First-principles data

Calculations on the reaction Al(TMEDA)* + 3 F* → Al vacancy + AlF3(TMEDA)(g) (TMEDA = tetramethylethylenediamine) at a top Al atom (originally bonded to 3 F and 3 O) on surface-fluorinated α-Al<sub>2</sub>O<sub>3</sub>(0001), 10.2 F nm⁻² (on a reconstructed surface, cell area 1.37 nm²) with ωB97M-V//r²SCAN+rVV10 (remark: not checked against measurements; the starting site has a lower form; the surface has many rebuilt forms, and lower ones may exist) yield an energy change on desorption of the etch product of 5.02 eV.

Calculations on the reaction Hf(HCOO)* + 3 F* → Hf vacancy + HfF3(HCOO)(g) at a top Hf atom (originally bonded to already come out onto the surface, 6.3 Å from its site, and has 6 F) on m-HfO<sub>2</sub>(-111) fluorinated to 18.3 F per nm² (on a reconstructed surface, cell area 1.31 nm²) with RPBE//r²SCAN+rVV10 (remark: not checked against measurements; the surface has many rebuilt forms, and lower ones may exist; the surface is metastable, as it has a lower form) yield an energy change on desorption of the etch product of 0.65 eV.

With rev-vdW-DF2//r²SCAN+rVV10, we obtain for the reaction Zr(acac)3* + F* → Zr vacancy + ZrF(acac)3(g) at a top Zr atom (originally bonded to 6 F) on β-ZrF4(-111) (1.80 nm² cell) (remark: not checked against measurements) an energy change on desorption of the etch product of 2.20 eV.

With RPBE//r²SCAN+rVV10, we obtain for the reaction Hf(HCOO)2* + 2 F* → Hf vacancy + HfF2(HCOO)2(g) at a top Hf atom (originally bonded to already come out onto the surface, 6.3 Å from its site, and has 6 F) on m-HfO<sub>2</sub>(-111) fluorinated to 18.3 F per nm² (on a reconstructed surface, cell area 1.31 nm²) (remark: not checked against measurements; the surface has many rebuilt forms, and lower ones may exist; the surface is metastable, as it has a lower form) an energy change on desorption of the etch product of 0.96 eV.

Calculations on the reaction Zr(HCOO)2* + 2 F* → Zr vacancy + ZrF2(HCOO)2(g) at a top Zr atom (originally bonded to 6 F) on β-ZrF<sub>4</sub> (100) surface (1.54 nm² slab cell) with RPBE//r²SCAN+rVV10 (remark: not checked against measurements) yield an energy change on desorption of the etch product of 0.56 eV.

Calculations on the reaction Al(CO)2* + 3 F* → AlF3(CO)2(g) at the added Al atom (originally bonded to 5 F) on α-AlF<sub>3</sub>(01-12) decorated with a single added AlF<sub>3</sub> unit (1.92 nm² slab cell) with rev-vdW-DF2//r²SCAN+rVV10 (remark: not checked against measurements; a state may be metastable) yield an energy change on desorption of the etch product of 2.00 eV.

With ωB97M-V//r²SCAN+rVV10, we obtain for the reaction Hf(CF3COO)* + 3 F* → Hf vacancy + HfF3(CF3COO)(g) at a top Hf atom (originally bonded to 6 F) on HfF4(100) (1.52 nm² cell) (remark: not checked against measurements) an energy change on desorption of the etch product of 4.10 eV.

Calculations on the reaction Al(CH3)2* + F* → Al vacancy + AlF(CH3)2(g) at a top Al atom (originally bonded to 4 F and 2 O) on amorphous AlOF (in a rebuilt form of the surface, 1.39 nm² cell) with rev-vdW-DF2//r²SCAN+rVV10 (remark: not checked against measurements; a state may be metastable; one site of one small amorphous model) yield an energy change on desorption of the etch product of 3.33 eV.

Calculations on the reaction Ga(OCH3)3* → Ga vacancy + Ga(OCH3)3(g) at a top Ga atom (originally bonded to 3 F and 2 O) on F-terminated β-Ga<sub>2</sub>O<sub>3</sub>(010) (11.6 F/nm²) (1.37 nm² slab cell) with RPBE//r²SCAN+rVV10 (remark: not checked against measurements; a state may be metastable; the surface is metastable, as it has a lower form) yield an energy change on desorption of the etch product of 2.24 eV.